With r²SCAN, we obtain for V_Si-S_Si in Si (most stable configuration of each charge state) (remark: the spin is unsure) a minimum principal component of the elastic dipole tensor for q = 0 (positive = expansive) of -28.4 eV, a second-largest principal component of the elastic dipole tensor for charge state 0 (positive if the defect expands the lattice) of -9.4 eV and a P_1 in the 0 charge state (elastic dipole principal values ordered P_1 ≥ P_2 ≥ P_3, positive for dilatation of the crystal) of -1.7 eV.
Calculations on the reaction AlH2(Cp)* → AlH(Cp)* + H* on Al-terminated Ni2Al3(10-11) with harmonic transition-state theory on rev-vdW-DF2 (remark: this method missed its lab check on barriers; an adsorbate's ring lies on the surface, and has nearly left its metal) yield a decadic logarithm of the forward rate coefficient in s⁻¹ at 200 °C of 8.9, a decadic logarithm of the forward rate coefficient in s⁻¹ at 300 °C of 10.1 and a decadic logarithm of the forward rate coefficient in s⁻¹ at 400 °C of 11.0.